[r2SCAN+SOC] (100) Ca3Ag2 surface (P4/mbm), 8.0 Å thin film (remark: doubtful): density of states N(E) averaged over approximately EF ± 0.2 eV = 0.830 states/eV per atom
[r2SCAN meta-GGA] (100) Sc2Co2Zn surface (Immm), 7.9 Å thin film: density of states N(E) averaged over approximately EF ± 0.2 eV = 0.783 states/eV per atom